{"formula": "Ta3N5", "sg": "Cmcm", "case": "Y on Ta's site, on the 4c site with 6 N neighbours at a mean 2.08 Å, with chemical potentials relative to the elements of -3.49 eV for Y and -1.68 eV for Ta", "xc": "r²SCAN with HSE06 band edges", "remark": "a lower state may be missing; not checked against measurements", "E_f(q = -2, EF = E_VBM) [eV]": 5.14}
{"formula": "HfO2", "sg": "Pca21", "case": "substitutional phosphorus on the hafnium site (PHf), at the chemical-potential limit giving the lowest formation energy, Δμ(P) = 0 eV, Δμ(Hf) = -4.22 eV (elemental references)", "xc": "r²SCAN with HSE06 band edges", "remark": "not checked against measurements", "E_f(q = +1, EF = E_VBM) [eV]": 0.05, "E_f(q = 0, EF = E_VBM) [eV]": 3.58, "E_f(q = -1, EF = E_VBM) [eV]": 6.49, "defect formation energy with EF halfway between the VBM and CBM [eV]": 3.09}
{"formula": "cubic SrTiO3", "sg": "Pm-3m", "case": "interstitial C, in the growth that favours it most, with chemical potentials relative to the elements of 0 eV for C", "xc": "r²SCAN with HSE06 band edges", "remark": "the perfect host is probably unstable at 0 K; a lower state may be missing; not checked against measurements", "E_f(q = +4, EF = E_VBM) [eV]": -6.06, "E_f(q = +2, EF = E_VBM) [eV]": 0.27, "E_f(q = +1, EF = E_VBM) [eV]": 3.35, "E_f(q = -1, EF = E_VBM) [eV]": 8.12, "E_f(q = -2, EF = E_VBM) [eV]": 11.30, "defect formation energy with EF halfway between the VBM and CBM [eV]": 0.61}
{"formula": "zinc-blende BP", "sg": "F-43m", "case": "interstitial Mo, in the growth that favours it most, with chemical potentials relative to the elements of -0.75 eV for Mo", "xc": "r²SCAN with HSE06 band edges", "remark": "a lower state may be missing; an unsure finite-size correction; not checked against measurements", "E_f(q = +2, EF = E_VBM) [eV]": 5.87}
{"formula": "α-quartz GeO2", "sg": "P3121", "case": "substitutional molybdenum on the germanium site (MoGe), at the chemical-potential limit giving the lowest formation energy, Δμ(Mo) = -1.06 eV, Δμ(Ge) = 0 eV (elemental references)", "xc": "r²SCAN with HSE06 band edges", "remark": "not checked against measurements", "E_f(q = +2, EF = E_VBM) [eV]": -4.84, "E_f(q = +1, EF = E_VBM) [eV]": -1.96, "E_f(q = 0, EF = E_VBM) [eV]": 2.15, "defect formation energy with EF halfway between the VBM and CBM [eV]": 0.65}
{"formula": "ZnTe", "sg": "F-43m", "case": "interstitial Si, in the growth that favours it most, with chemical potentials relative to the elements of 0 eV for Si", "xc": "r²SCAN+rVV10 with HSE06 band edges", "remark": "a lower state may be missing; not checked against measurements", "E_f(q = +2, EF = E_VBM) [eV]": 1.69, "E_f(q = +1, EF = E_VBM) [eV]": 2.87, "E_f(q = 0, EF = E_VBM) [eV]": 4.00, "E_f(q = -1, EF = E_VBM) [eV]": 5.69, "E_f(q = -2, EF = E_VBM) [eV]": 7.57, "defect formation energy with EF halfway between the VBM and CBM [eV]": 4.00}
{"formula": "Cu2O", "sg": "Pn-3m", "case": "substitutional sulfur on the oxygen site (SO), at the chemical-potential limit giving the lowest formation energy, Δμ(S) = -1.06 eV, Δμ(O) = -1.57 eV (elemental references)", "xc": "r²SCAN with HSE06 band edges", "remark": "not converged with the cell's size; not checked against measurements", "E_f(q = 0, EF = E_VBM) [eV]": 0.79, "defect formation energy with EF halfway between the VBM and CBM [eV]": 0.79}
{"formula": "B1 MgO", "case": "interstitial boron (B_{i}), growth conditions chosen to minimise the dopant's formation energy, B chemical potential -0.05 eV referenced to the element", "xc": "r²SCAN with HSE06 band edges", "remark": "a lower state may be missing; an unsure finite-size correction; not checked against measurements", "E_f(q = +3, EF = E_VBM) [eV]": -5.51, "defect formation energy with EF halfway between the VBM and CBM [eV]": 4.30}
{"formula": "In4AsP3", "sg": "P-43m", "case": "Ge on P's site, an ordered alloy, in the growth that favours it most, with chemical potentials relative to the elements of 0 eV for Ge and -0.7 eV for P", "xc": "r²SCAN+rVV10 with HSE06 band edges", "remark": "the defect may not keep this charge in a larger cell; not checked against measurements", "E_f(q = +2, EF = E_VBM) [eV]": 1.86, "E_f(q = +1, EF = E_VBM) [eV]": 1.40}
{"formula": "ordered In0.125Al0.875N", "sg": "Cm", "case": "interstitial ruthenium (Ru_{i}), chemically ordered alloy, μ_Ru − μ_Ru(element) = -0.97 eV", "xc": "r²SCAN with HSE06 band edges", "remark": "a lower state may be missing; not converged with the cell's size; not checked against measurements", "E_f(q = +1, EF = E_VBM) [eV]": 5.66, "E_f(q = -1, EF = E_VBM) [eV]": 12.52, "E_f(q = -2, EF = E_VBM) [eV]": 16.98}
{"formula": "ordered Ge0.25Si0.75", "sg": "P-4m2", "case": "substitutional boron on the germanium site (BGe), ordered phase of the alloy, optimal growth conditions for incorporation, chemical potentials of -0.06 eV (B) and 0 eV (Ge) relative to their elemental references", "xc": "r²SCAN with HSE06 band edges", "remark": "not checked against measurements", "E_f(q = -1, EF = E_VBM) [eV]": 1.14, "defect formation energy with EF halfway between the VBM and CBM [eV]": 0.68}
{"formula": "2H-MoS2", "case": "substitutional antimony on the molybdenum site (SbMo), at the chemical-potential limit giving the lowest formation energy, Δμ(Sb) = -0.79 eV, Δμ(Mo) = -2.97 eV (elemental references)", "xc": "r²SCAN+rVV10 with HSE06 band edges", "remark": "not checked against measurements", "E_f(q = 0, EF = E_VBM) [eV]": 3.56, "E_f(q = -1, EF = E_VBM) [eV]": 3.89, "E_f(q = -2, EF = E_VBM) [eV]": 5.39, "defect formation energy with EF halfway between the VBM and CBM [eV]": 3.15}
{"formula": "GaAl7N8", "sg": "Cm", "case": "Be on Ga's site, an ordered alloy, in the growth that favours it most, with chemical potentials relative to the elements of -1.33 eV for Be and -0.27 eV for Ga", "xc": "r²SCAN with HSE06 band edges + a polaron self-interaction correction", "remark": "not checked against measurements", "E_f(q = 0, EF = E_VBM) [eV]": 2.37}
{"formula": "zinc-blende Ge0.5Si0.5", "sg": "F-43m", "case": "substitutional fluorine on the germanium site (FGe), at the chemical-potential limit giving the lowest formation energy, Δμ(F) = -4.24 eV, Δμ(Ge) = 0 eV (elemental references)", "xc": "r²SCAN with HSE06 band edges", "remark": "not checked against measurements", "E_f(q = +1, EF = E_VBM) [eV]": 3.83, "E_f(q = 0, EF = E_VBM) [eV]": 4.01, "E_f(q = -1, EF = E_VBM) [eV]": 4.60, "E_f(q = -2, EF = E_VBM) [eV]": 5.74, "E_f(q = -3, EF = E_VBM) [eV]": 7.20, "defect formation energy with EF halfway between the VBM and CBM [eV]": 4.01}
{"formula": "cubic Y2O3", "sg": "Ia-3", "case": "substitutional carbon on the oxygen site (CO), at the chemical-potential limit giving the lowest formation energy, Δμ(C) = -0.22 eV, Δμ(O) = -5.88 eV (elemental references)", "xc": "r²SCAN with HSE06 band edges", "remark": "not checked against measurements", "E_f(q = +3, EF = E_VBM) [eV]": -4.82, "E_f(q = +2, EF = E_VBM) [eV]": -2.40, "E_f(q = +1, EF = E_VBM) [eV]": 0.68, "E_f(q = 0, EF = E_VBM) [eV]": 3.54, "E_f(q = -1, EF = E_VBM) [eV]": 6.96, "E_f(q = -2, EF = E_VBM) [eV]": 11.16}
{"formula": "monoclinic ZrO2", "sg": "P21/c", "case": "B on O's site, on the 4e site with 3 Zr + 1 O neighbours at a mean 2.21 Å, in the growth that favours it most, with chemical potentials relative to the elements of -1.4 eV for B and -5.42 eV for O", "xc": "r²SCAN with HSE06 band edges", "remark": "not checked against measurements", "E_f(q = +4, EF = E_VBM) [eV]": -9.94, "E_f(q = +3, EF = E_VBM) [eV]": -6.92, "E_f(q = +2, EF = E_VBM) [eV]": -3.19, "E_f(q = +1, EF = E_VBM) [eV]": 0.29, "E_f(q = 0, EF = E_VBM) [eV]": 4.59, "E_f(q = -1, EF = E_VBM) [eV]": 8.94}